Within DFT-PBEsol, the band of the bend of CH bonded to two C and Ru (mixed with the C-C stretch of CH bonded to two C and Ru; the highest in wavenumber of 6 such; 2 modes per cell) at the reacting site before the step O-Ru(C5H5)(CO)2* + H2O → O-Ru(OH)(CO)2* + CpH (earlier: RuCpEt(CO)2 binds at O-H and loses Et as C2H6) on α-cristobalite SiO₂(101) with a single-silanol density of 4.9 nm⁻² (cell area 1.6 nm²) (remark: such values missed their lab check in r2SCAN+rVV10) is found to have a harmonic wavenumber (intensity-weighted mean) of 1408 cm-1.